{"compound": "Ni interstitial in a-As2Se3", "system": "charge +3, Fermi level at mid-gap, mean over cells' lowest sites", "method": "r²SCAN", "remark": "not checked against measurements; a learned potential made the glass; charge or spin leaves the guest in some cells; the guest binds to a flaw of the glass in some cells", "solution energy referenced to bulk Ni [eV]": 1.66, "solution energy relative to a free Ni atom [eV]": -2.93}
{"compound": "Co interstitial in a-TiSi2O6", "system": "charge +3, Fermi level at mid-gap, mean over cells' lowest sites", "method": "HSE06 on r2SCAN geometries", "remark": "not checked against measurements; a learned potential made the glass", "solution energy relative to a free Co atom [eV]": -2.32}
{"compound": "TiB2", "space_group": "P6/mmm", "system": "La atom occupying a Ti lattice site (La_Ti), rich limits set by the pure elements or spontaneous vacancies, ignoring other compounds", "method": "PBEsol on r2SCAN geometries", "remark": "not checked against measurements; may not be converged with the cell's size", "solution energy of La under Ti-rich conditions, relative to bulk La [eV]": 7.36, "solution energy of La under B-rich conditions, relative to bulk La [eV]": 3.97}
{"compound": "Ta5N6", "space_group": "P6_3/mcm", "system": "Re interstitial (Re_i)", "method": "optB86b-vdW on r2SCAN geometries", "remark": "not checked against measurements", "solution energy of Re relative to bulk Re [eV]": 4.17}
{"compound": "Ni2Si", "space_group": "Pnma", "system": "In atom occupying a Ni lattice site (In_Ni), the lowest of the inequivalent sites", "method": "RPBE on r2SCAN geometries", "remark": "not checked against measurements", "In impurity formation energy, referenced to bulk In and bulk Ni [eV]": 2.96}
{"compound": "NiSi2", "space_group": "Fm-3m", "system": "V on Ni's site", "method": "r²SCAN", "remark": "not checked against measurements", "V impurity formation energy, referenced to bulk V and bulk Ni [eV]": 1.12}
{"compound": "NiSi", "space_group": "Pnma", "system": "Sc atom occupying a Si lattice site (Sc_Si), rich limits set by the pure elements or spontaneous vacancies, ignoring other compounds", "method": "r²SCAN", "remark": "not checked against measurements", "solution energy of Sc under Ni-rich conditions, relative to bulk Sc [eV]": -0.85, "solution energy of Sc under Si-rich conditions, relative to bulk Sc [eV]": 0.09}
{"compound": "amorphous SiO2 (densified) containing one interstitial Mo atom", "system": "charge +3, Fermi level at mid-gap, mean over cells' lowest sites", "method": "DD-PBE0 on r2SCAN geometries", "remark": "not checked against measurements; the glass is a bond-switching model", "solution energy relative to a free Mo atom [eV]": -0.05}
{"compound": "Ta", "space_group": "Im-3m", "system": "substitutional Sc dopant (Sc_Ta)", "method": "optB86b-vdW on r2SCAN geometries", "remark": "not checked against measurements", "solution energy of Sc relative to bulk Sc [eV]": 0.83}
{"compound": "CoSi2", "space_group": "Fm-3m", "system": "Re atom occupying a Co lattice site (Re_Co), rich limits set by the pure elements or spontaneous vacancies, ignoring other compounds", "method": "r²SCAN", "remark": "not checked against measurements", "solution energy of Re under Co-rich conditions, relative to bulk Re [eV]": 2.22, "solution energy of Re under Si-rich conditions, relative to bulk Re [eV]": 0.99}
{"compound": "Pd2Si", "space_group": "P-62m", "system": "Li atom occupying a Si lattice site (Li_Si), the lowest of the inequivalent sites, rich limits set by the pure elements or spontaneous vacancies, ignoring other compounds", "method": "optB86b-vdW on r2SCAN geometries", "remark": "not checked against measurements", "solution energy of Li under Pd-rich conditions, relative to bulk Li [eV]": -1.26, "solution energy of Li under Si-rich conditions, relative to bulk Li [eV]": 0.77}
{"compound": "Mo2C", "space_group": "Pbcn", "system": "Sn on Mo's site", "method": "r²SCAN", "remark": "not checked against measurements", "Sn impurity formation energy, referenced to bulk Sn and bulk Mo [eV]": 3.04}
{"compound": "WC", "space_group": "P-6m2", "system": "bound Cl–vacancy pair, with the vacancy on the C site,, Cl next to 6 W and 8 C, including the vacancy's formation, Cl taken from HCl with release of H2, removed C referred to the pure element", "method": "r²SCAN", "remark": "not checked against measurements", "E_sol (no ZPE) [eV]": 4.24, "zero-point-corrected energy of solution ΔE_sol [eV]": 4.28}
{"compound": "Mn interstitial in a-HfO2", "system": "charge +2, Fermi level at mid-gap, mean over cells' lowest sites", "method": "r²SCAN", "remark": "not checked against measurements; a learned potential made the glass; the glass settled further in some cells", "solution energy referenced to bulk Mn [eV]": -0.84, "solution energy relative to a free Mn atom [eV]": -4.06}
{"compound": "OsAl", "space_group": "Pm-3m", "system": "Ag atom occupying an Os lattice site (Ag_Os), rich limits set by the pure elements or spontaneous vacancies, ignoring other compounds", "method": "optB86b-vdW on r2SCAN geometries", "remark": "not checked against measurements", "solution energy of Ag under Os-rich conditions, relative to bulk Ag [eV]": 0.46, "solution energy of Ag under Al-rich conditions, relative to bulk Ag [eV]": -0.27}
{"compound": "Rh interstitial in a-Nb2O5", "system": "charge +3, Fermi level at mid-gap, mean over cells' lowest sites", "method": "r²SCAN", "remark": "not checked against measurements; a learned potential made the glass", "solution energy referenced to bulk Rh [eV]": -0.39, "solution energy relative to a free Rh atom [eV]": -5.79}